| Crystal | Space group | Theory | Volume [Å³/atom] |
|---|---|---|---|
| Na2FeSnS4 | I-4 | r2SCAN | 24.9 |
| Rb2DyCuSe3 | P63/mmc, No. 194 | r2SCAN | 28.6 |